Computed values

Within r2SCAN on r2SCAN+rVV10 geometries, a surface Ir atom (bonded to 9 Ir, and to C of the adsorbate; 0.1 Å above the adsorbate-free surface's top heavy atom) beside intact adsorbed pyridine on bare (111)-oriented iridium surface (coverage 0.98 per nm²) is found to have a ground-state Bader charge of Ir of 0.04 e and a q_Bader(Ir) with the core hole (hole charge included) of -0.12 e.